PBEsol on r²SCAN geometries predicts that the recoil ejection of N from the surface of initially bare Mo(100), then modified (added N: 15.2 per nm²) (kick along the outward normal to the N atom, which has 3 N-Mo bonds to the surface and is outermost, 0.79 nm² cell at 0 K) (remark: the same calculation in r2SCAN missed its lab check on differences between elements' cohesive energies) has a frozen-atom removal energy (to take neutral N far away with every atom frozen) of 8.55 eV.